Calculated properties

When Au1 In4 Ir1 [P4/mmm, no. 123] is calculated with r²SCAN, the volume per atom is 22.4 A^3/atom.
When Ga1 In1 [Pmmm, no. 47] is calculated with r²SCAN, the Ga 4p orbital occupancy per atom is 1.7 and the centroid of the occupied Ga 4p PDOS (E_F = 0) is -3.73 eV.
We ran r²SCAN on Al1 Pt2 Ti1 [C2/m, no. 12] and found that its formation enthalpy is -1.02 eV atom⁻¹.
We ran r2SCAN+rVV10 on C14H7NaO8 [P-1, no. 2] and found that its in-plane m_e* is 4.4 m₀, its m*_DOS (electrons) is 3.7 m₀, its N_c at room temperature is 1.8e+20 cm^-3, its energy of the next conduction band above the lowest one is 0.25 eV, its hole effective mass m_p* is 7.0 m₀ and its in-plane hole effective mass m*_h,∥ is 5.2 m₀.